DFT results

an extra Ag atom in amorphous SiOCN with 11% H, charge +1, mean over cells | HSE06 on r²SCAN geometries (remark: not checked against measurements; the glass is a bond-switching model) | barrier to migrate 10 Å from its lowest site 0.96 eV
Ni_i in amorphous TiSi2O6, charge +2, mean over cells | PBEsol on r²SCAN geometries (remark: not checked against measurements; a learned potential made the glass) | barrier to migrate 10 Å from its lowest site 1.49 eV
an extra Ti atom in amorphous Al3O3N, charge 0, mean over cells | HSE06 on r²SCAN geometries (remark: not checked against measurements; a learned potential made the glass; charge or spin leaves the guest in some cells; an electronic state is unsure) | barrier to migrate 10 Å from its lowest site 3.21 eV
an extra Au atom in organosilicate glass (SiCOH) with one methyl group to each Si, charge 0, mean over cells | r2SCAN meta-GGA (remark: not checked against measurements; the glass is a bond-switching model; a saddle is unconfirmed; a lower path may be missing) | barrier to migrate 10 Å from its lowest site 1.21 eV
an extra Rh atom in amorphous SiO2 of low density, charge +1, mean over cells | HSE06 on r²SCAN geometries (remark: not checked against measurements; the glass is a bond-switching model) | barrier to migrate 10 Å from its lowest site 0.50 eV
added Sr atom in a-SiBCN (8% H), charge 0, mean over cells | PBEsol on r²SCAN geometries (remark: not checked against measurements; the glass is a bond-switching model; the guest binds to a flaw of the glass in some cells) | barrier to migrate 10 Å from its lowest site 2.38 eV
an extra Mg atom in amorphous SnO2, charge +2, mean over cells | r²SCAN+rVV10 on r²SCAN geometries (remark: not checked against measurements; a learned potential made the glass) | barrier to migrate 10 Å from its lowest site 2.83 eV
an extra Mn atom in organosilicate glass (SiCOH) with CH2 as a quarter of its bridges, charge +1, mean over cells | r2SCAN meta-GGA (remark: not checked against measurements; the glass is a bond-switching model; an electronic state is unsure; a lower path may be missing) | barrier to migrate 10 Å from its lowest site 0.87 eV
additional Sc atom dissolved in a-SiC:H (42% H), charge +1, mean over cells | PBEsol on r²SCAN geometries (remark: not checked against measurements; the glass is a bond-switching model; a lower path may be missing) | barrier to migrate 10 Å from its lowest site 2.77 eV
Ni_i in amorphous SrTiO3, charge 0, mean over cells | PBEsol on r²SCAN geometries (remark: not checked against measurements; a learned potential made the glass) | barrier to migrate 10 Å from its lowest site 1.70 eV